Computed values

HSE06 hybrid DFT gives the Cl_O defect in CaTe2O5 [P21/c] (crystallographic site 4e, x/a = 0.48, y/b = 0.61, z/c = 0.09) a transition level above valence band (+1/0) of 2.66 eV, a transition level below conduction band (+1/0) of 2.06 eV, a transition level above valence band (0/-1) of 3.01 eV and a transition level below conduction band (0/-1) of 1.71 eV. r2SCAN with HSE06 band edges predicts that the F_O defect in n = 2 Ruddlesden–Popper Ti2Sr3O7 (crystallographic site 4e, x/a = 0, y/b = 0, z/c = 0.31) has a transition level above valence band (+1/0) of 3.44 eV and a transition level below conduction band (+1/0) of 0.00 eV. HSE06 hybrid DFT predicts that a V_W-Mo_W pair in 2H-WSe2 has a transition level above valence band (0/-1) of 0.44 eV, a transition level below conduction band (0/-1) of 1.01 eV, a transition level above valence band (-1/-2) of 0.90 eV, a transition level below conduction band (-1/-2) of 0.54 eV, a transition level above valence band (-2/-3) of 1.35 eV and a transition level below conduction band (-2/-3) of 0.10 eV. r2SCAN with HSE06 band edges predicts that the H_i defect in normal spinel TiMg2O4 [Fd-3m] has a transition level above valence band (+1/-1) of 4.30 eV and a transition level below conduction band (+1/-1) of 2.00 eV. r2SCAN meta-GGA predicts that O on N's site next to S on N's site in BN [F-43m] has a transition level above valence band (+2/0) of 3.76 eV. HSE06 hybrid DFT gives the Nd_Hg defect in GaHg2AgS4 [I-42m] (remark: 4f levels left out) a transition level above valence band (+1/0) of 1.19 eV and a transition level below conduction band (+1/0) of 0.00 eV. DD-RSH-CAM gives the F_O defect in Au2Se4O11 [C2/c] (Wyckoff position 8f (0.13, 0.05, 0.75)) (remark: further charges may be stable) a transition level above valence band (+1/0) of 2.58 eV and a transition level below conduction band (+1/0) of 1.64 eV. r2SCAN meta-GGA gives a H_i-F_i pair in CaF2 [Fm-3m] a transition level above valence band (+1/0) of -0.29 eV and a transition level above valence band (0/-2) of 5.78 eV.